First-principles data

Formula  Symmetry  Case  Theory  Remark  Result  lab value
mercury niobium sulfide (HgNb2S4)  R-3m, rhombohedral  (0001) surface  r²SCAN+rVV10  -  work function Φ 6.1 eV  -
CaYAlO4  Cmcm  -  DFT (r2SCAN)  -  net magnetization 0.0 Bohr magnetons per atom  -
GeSi15C16  Pmm2, orthorhombic  -  r²SCAN+rVV10  -  net magnetization 0.0 Bohr magnetons per atom  -
tantalum tungsten carbide (Ta5W4C10)  P-1, triclinic  -  DFT (r2SCAN)  -  volume 11 A^3/atom  -
Sr2CoN2  I4/mmm  -  DFT (r2SCAN)  -  highest magnetic moment on any atom 2.06 Bohr magnetons; magnetization 0.00 T; FM stabilisation energy against the most favourable competing order -11 meV per magnetic atom  -
Cu2HgSnTe4  Pnma  -  DFT-PBEsol  -  calculated density 6.81 g/cm³; energy relative to the most stable decomposition products 62 meV/atom; density of states at the Fermi energy 0.07 per eV per atom  Cu2HgSnTe4 (tetragonal, I-42m): density = 6.66 g/cm³ (directly measured density)
lanthanum oxide (La2O3)  P63mc, hexagonal  -  hybrid DFT (HSE06)  -  calculated E_gap 5.2 eV  La2O3 (P-3m1): band gap = 5.4 eV
ScB3C3  R-3c  -  DFT (r2SCAN)  -  volume 10 A^3/atom  -
Ac6AsS5  P4/mmm, tetragonal  -  DFT (r2SCAN)  -  ΔHf -2.2 eV/atom  -
samarium aluminum oxide (Sm3AlO6)  R-3, rhombohedral  -  hybrid DFT (HSE06)  4f levels left out  calculated smallest direct gap 5.76 eV  -
Ca3ZnO4  P3121  -  DFT (r2SCAN)  -  ΔHf -2.8 eV/atom  -
LaAgPoO  P4/nmm, tetragonal  -  DFT (r2SCAN)  -  volume 24 A^3/atom  -
Y3C4I2  C2, monoclinic  -  rev-vdW-DF2  -  volume 21 A^3/atom  -
MgAl2Si34C36  Cm, monoclinic  -  r²SCANh  -  volume 10 A^3/atom  -
NaCoMnO4  Pmmn  element: Na, temperature: 600, vacancies: 2  PET-OMat corrected by r²SCAN, by classical dynamics  the mean slope of a curved Arrhenius plot  Ea for Na diffusion (2% Na-site vacancies, DFT-corrected MLIP-MD) 0.38 eV  -
La4YON4  C2/m, monoclinic  (001) surface  r²SCAN+rVV10  -  work function Φ 2.6 eV  -
NaSr4GaAs2Te3  Cccm, orthorhombic  (100) surface  r²SCAN+rVV10  -  surface energy γ 0.5 J/m²  -
orthorhombic NiGe  Pnma  temperature: 1100  PET-MAD  -  thermal expansion anisotropy (α_max − α_min along the cell axes) from 300 K to 1100 K in MD with a universal potential 17.1 ppm/K  -
Zr4BN2  Cmcm, orthorhombic  -  DFT (r2SCAN)  -  volume 14 A^3/atom  -
K2Li2Zn3S5  I-4  -  a fit to the RPA's screening (on r²SCAN's bands)  -  screening parameter 1.22 Å⁻¹  -
magnesium indium tin arsenide (Mg3In2Sn3As8)  P-42m, tetragonal  (110) surface  r²SCAN+rVV10  -  surface energy γ 0.7 J/m²  -
Na6BiS2  P-3m1  (01-11) surface  r²SCAN+rVV10  -  surface energy γ 0.3 J/m²  -
CsNdMgTe3  Cmcm  -  vdW-DF-cx  -  calculated density 5.00 g/cm³; energy relative to the most stable decomposition products 10 meV/atom  -
IrAsTe  P213, cubic  -  DFT (r2SCAN)  -  electronic dielectric permittivity εel (r2SCAN meta-GGA) 16.91  -